First-principles data

According to GGA-PBEsol, Pt₉Cu₃B₅ in P6̄2m has a mean density of states in a window of roughly ±0.4 eV centred on EF of 0.281 states/eV per atom.

At the AM05 level, Ti₂RuB₂ in P4/mbm shows a mean density of states in a window of roughly ±0.4 eV centred on EF of 0.272 states/eV per atom.

According to optB88-vdW, MgRh₄Ge₆ in I4̄2m has a mean density of states in a window of roughly ±0.4 eV centred on EF of 0.228 states/eV per atom.

At the TM level, YPtPdIn in F-43m shows a mean density of states in a window of roughly ±0.4 eV centred on EF of 0.498 states/eV per atom.